{"compound": "Au4Zn", "space_group": "I4/m", "method": "r2SCAN", "mean Bader charge (Au) [e]": -0.18, "mean Bader charge (Zn) [e]": 0.73}
{"compound": "La2Pd3AgAl4", "space_group": "P-4m2", "method": "r2SCAN", "formation energy [eV/atom]": -0.76}
{"compound": "Pt2NiAl", "space_group": "Fm-3m", "method": "r2SCAN", "mean spins with what they induce (Ni) [μB]": 0.41}
{"compound": "MgFePt2", "space_group": "P4/mmm", "method": "r2SCAN", "field gradient Vzz (Mg) [×10²¹ V/m²]": -0.83, "field gradient's asymmetry (Mg)": 0.00, "quadrupole coupling size (Mg) [MHz]": 3.99, "highest NQR line (Mg) [MHz]": 1.20, "field gradient Vzz (Fe) [×10²¹ V/m²]": 1.82, "field gradient's asymmetry (Fe)": 0.00}
{"compound": "TiIrGa", "space_group": "P-62m", "method": "r2SCAN", "absorption of a small sphere in water (400 to 700 nm) [μm²/μm³]": 9.4, "absorption of a small sphere in water (700 to 1350 nm) [μm²/μm³]": 1.9}
{"compound": "TlIrBr6", "space_group": "C2/m", "method": "HSE06", "computed least direct gap [eV]": 1.72, "computed band gap with spin-orbit coupling [eV]": 1.48, "computed least direct gap with spin-orbit coupling [eV]": 1.64}
{"compound": "Ca2Ag3ZnSn4", "space_group": "P-4m2", "method": "r2SCAN", "states at the Fermi level per eV per atom of its element (Ca 3d)": 0.22, "states at the Fermi level per eV per atom of its element (Ag 4d)": 0.061, "states at the Fermi level per eV per atom of its element (Zn 3d)": 0.011, "states at the Fermi level per eV per atom of its element (Sn 5s)": 0.043, "states at the Fermi level per eV per atom of its element (Sn 5p)": 0.46}
{"compound": "Sc3SeBr7", "space_group": "P3m1", "method": "r2SCAN+rVV10", "electron mass (in the ab plane) [m_e]": 1.3}
{"compound": "CuScTiS4", "space_group": "Imma", "method": "HSE06", "computed band gap [eV]": 0.33}
{"compound": "Ca2ZnAl", "space_group": "Amm2", "method": "r2SCAN", "quadrupole coupling size (Al) [MHz]": 10.1, "highest NQR line (Al) [MHz]": 2.87}
{"compound": "FePd2Au", "space_group": "P4/mmm", "method": "r2SCAN", "interband ε2 (0.5 eV)": 41, "interband ε2 (0.75 eV)": 70, "interband ε2 (1 eV)": 58, "interband ε2 (1.25 eV)": 63, "interband ε2 (1.5 eV)": 56, "interband ε2 (2 eV)": 31}
{"compound": "TlCoTaS3", "space_group": "P21/m", "method": "r2SCAN", "states at Fermi level with spin-orbit coupling [per eV per atom]": 0.21}
{"compound": "Y6ScIn5", "space_group": "Immm", "method": "r2SCAN", "log moment slope with log volume": 0.47, "hydrostatic bulk modulus [GPa]": 59.3}
{"compound": "Mg4Rh3", "space_group": "I4/mmm", "method": "r2SCAN", "shear modulus [GPa]": 52.5, "Young's modulus [GPa]": 132, "Poisson ratio": 0.26, "density [g/cm³]": 6.15, "hydrostatic bulk modulus [GPa]": 88.1, "universal anisotropy index": 0.92}
{"compound": "Sc4NiC2", "space_group": "Cmcm", "method": "r2SCAN", "field gradient Vzz (Ni) [×10²¹ V/m²]": -3.94, "field gradient's asymmetry (Ni)": 0.90, "quadrupole coupling size (Ni) [MHz]": 15.4, "highest NQR line (Ni) [MHz]": 8.69, "field gradient Vzz (C) [×10²¹ V/m²]": 0.72, "field gradient's asymmetry (C)": 0.57}
{"compound": "Na3AcBi2S6", "space_group": "C2/m", "method": "r2SCAN+rVV10", "mean Bader basin volume (Na) [Å³]": 9.5, "mean Bader basin volume (Bi) [Å³]": 21.9, "mean Bader basin volume (Ac) [Å³]": 24.3, "mean Bader basin volume (S) [Å³]": 33.1}
{"compound": "CaLaAgSi3", "space_group": "Fmmm", "method": "r2SCAN", "formation energy [eV/atom]": -0.60}
{"compound": "La4AsSe3", "space_group": "Cmmm", "method": "r2SCAN+rVV10", "volume [Å³/atom]": 28.4}
{"compound": "KCd2MoF8", "space_group": "P2/m", "method": "HSE06", "computed band gap [eV]": 2.86}
{"compound": "BaSrMgAsP", "space_group": "Cmc21", "method": "r2SCAN+rVV10", "electrons per atom (filled shells, Ba 5p)": 6.0, "band centre from the valence band top (filled shells, Ba 5p) [eV]": -13.00, "electrons per atom (filled shells, As 4s)": 1.8, "band centre from the valence band top (filled shells, As 4s) [eV]": -9.27, "electrons per atom (filled shells, As 4p)": 5.0, "band centre from the valence band top (filled shells, As 4p) [eV]": -1.26}
{"compound": "Ba2Au4GaGe3", "space_group": "P-4m2", "method": "r2SCAN", "volume [Å³/atom]": 22.7}
{"compound": "cementite-type Ni3C", "method": "r2SCAN", "permittivity at 633 nm (ε1)": -7.2, "permittivity at 633 nm (ε2)": 18}
{"compound": "Zr6Al2P", "space_group": "P-62m", "method": "r2SCAN", "remark": "metallic, and in good metals electrons carry most of the heat", "electronic thermal conductivity by Wiedemann Franz at 300 K [W/(m K)]": 12, "bulk over shear modulus": 1.99, "longitudinal sound speed [km/s]": 5.91, "transverse sound speed [km/s]": 3.24, "mean sound speed [km/s]": 3.61, "Debye temperature [K]": 393, "minimum lattice thermal conductivity [W/(m K)]": 0.92}
{"compound": "Pb2CuPaS5", "space_group": "Cmc21", "method": "r2SCAN shifted to the HSE06 gap + SOC", "computed onset above band gap [eV]": 0.41, "onset of direct absorption at 10 per μm [eV]": 2.52, "direct absorption at 589 nm [per μm]": 2.1, "efficiency of an ideal solar cell 0.5 μm thick by direct absorption [%]": 18.2}